FrScO2 (space group #33)
functional: DFT-r2SCAN
energy of formation: -2.9 eV per atom

Ti3O (space group #149)
functional: DFT-r2SCAN
energy of formation: -1.5 eV per atom

BiScNbO6 (space group #102)
functional: DFT-r2SCAN
energy of formation: -2.5 eV per atom

Ca2MgTcO6 (space group #14)
functional: DFT-r2SCAN
energy of formation: -2.6 eV per atom

KIrIn3 (space group #221)
functional: DFT-r2SCAN
energy of formation: -0.3 eV per atom

HfZrZn (space group #69)
functional: DFT-r2SCAN
energy of formation: -0.2 eV per atom

ScPdCuSi2 (space group #119)
functional: DFT-r2SCAN
energy of formation: -0.7 eV per atom

Sc2CoPt3Si4 (space group P-4m2)
functional: DFT-r2SCAN
energy of formation: -1.0 eV per atom

Mg2ZnMnO4 (space group I-42m)
functional: r2SCAN+U
energy of formation: -2.4 eV per atom

Tl3Ce3ZrSe8 (space group R-3m)
functional: r2SCAN+rVV10
energy of formation: -1.6 eV per atom

MgIn12Ga7 (space group #148)
functional: DFT-r2SCAN
energy of formation: 0.0 eV per atom

Ba8Sb5H (space group #82)
functional: r2SCAN+rVV10
energy of formation: -1.2 eV per atom

Ca4PdPt2 (space group R-3m)
functional: DFT-r2SCAN
energy of formation: -0.8 eV per atom

Li2Pd5Sn (space group #139)
functional: DFT-r2SCAN
energy of formation: -0.5 eV per atom

filled skutterudite GdFe4P12
functional: DFT-r2SCAN
energy of formation: -0.5 eV per atom

YSiSe3 (space group #14)
functional: DFT-r2SCAN
energy of formation: -1.3 eV per atom

C10H13O11Pr (space group #2)
functional: r2SCAN+rVV10
energy of formation: -1.0 eV per atom

Sc5Mg4 (space group P63/mcm)
functional: DFT-r2SCAN
energy of formation: 0.0 eV per atom

Ga5P3Te2S (space group #25)
functional: DFT-r2SCAN
energy of formation: -0.5 eV per atom

Sr2Pt3CuZn4 (space group #115)
functional: DFT-r2SCAN
energy of formation: -0.6 eV per atom

Ag8GaAl2 (space group #12)
functional: DFT-r2SCAN
energy of formation: 0.0 eV per atom

Mn2FeS4 (space group Imma)
functional: DFT-r2SCAN
energy of formation: -0.8 eV per atom

SrLa5Te6 (space group #12)
functional: r2SCAN+rVV10
energy of formation: -1.9 eV per atom

Y4Te3S (space group #166)
functional: r2SCAN+rVV10
energy of formation: -1.7 eV per atom